Calculations on the (112̄0) facet of AlCoTi₂ (R3m, no. 160) (8.5 Å film) with r2SCAN (remark: doubtful) yield a net moment of 0.32 μB/atom.
Calculations on antimony replacing zinc (site 2 of 2) in monoclinic zinc diarsenide (1 in 8) with MS1 (remark: doubtful: it includes the strain energy of another functional's geometry) yield a substitution energy of 1.96 eV.
With PBEsol, we obtain for the (11-20) surface of Pt2SnBi (P-6m2) (4.2 Å film) a surface energy of 0.69 J/m2.
Calculations on the (1 0 0) facet of TiZr₂HfO₈ (Imm2, no. 44) (10.1 Å film) with PBEsol (remark: doubtful: a label or description may not fit the structure that was computed) yield a surface energy of 1.04 J/m2.
Calculations on cadmium replacing scandium (site 1 of 2) in ScLu₃O₆ (R3̄, no. 148) (1 in 4) with TM yield a calculated widest gap near the Fermi level of 3.446 eV and a calculated gap between filled and empty levels of 0.000 eV.
Calculations on a film with its surfaces parallel to the (010) planes of InTl₄I₅ (about 10 Å thick, with Au for the outermost In) with HISS yield a calculated smallest direct gap of 2.208 eV.
With HSE06, we obtain for the (101̄0) facet of Zn₄Sc₃Si₂ (P6̄2m, no. 189) (22.2 Å film) (remark: doubtful: it includes the strain energy of another functional's geometry) a surface energy of 1.57 J/m2.
Calculations on AlCuRh (Fmmm, no. 69) with HSE06 yield a density of states within about 0.4 eV of the Fermi level of 0.280 states/eV per atom.
With LDA, we obtain for a neutral lithium interstitial in aluminum chloride (R3̄, no. 148) (32-atom cell) (remark: doubtful) a net spin moment of the cell of 0.003 μB and a largest spin moment on one atom of 0.000 μB.
With HSE06, we obtain for Cd3Zn2Se2Te3 (R3m) a calculated smallest direct gap of 1.197 eV.
With r2SCAN+D3(BJ), we obtain for rhodium replacing copper in infinite-layer CuCaO₂ (1 in 8) a density of states within about 0.4 eV of the Fermi level of 0.145 states/eV per atom, a spin polarisation near the Fermi level of -58.37 %, a net spin moment of the cell of 2.036 μB and a largest spin moment on one atom of 0.707 μB.
Calculations on MnFe3Co (Cm) with HSE06 (remark: doubtful: it includes the strain energy of another functional's geometry) yield an energy of formation of 0.16 eV/atom.
Calculations on a film with its surfaces parallel to the (010) planes of Rh₂Ti (about 8 Å thick, with Ir for the outermost Rh) with r2SCAN yield a work function of 4.69 eV.
Calculations on CrCu₄Se₄ (I4̄2m, no. 121) with r2SCAN yield a lattice constant a of 5.578 Å and a lattice constant c of 11.24 Å.
With r2SCAN, we obtain for Ta substituting for Hf in HfCo2Al (Fm-3m) (1 in 8) a substitution energy of 0.05 eV.
Calculations on a neutral sodium vacancy in NaCsSe (P4/nmm, no. 129) (24-atom cell) with vdW-DF-cx yield a net spin moment of the cell of 0.905 μB and a largest spin moment on one atom of 0.103 μB.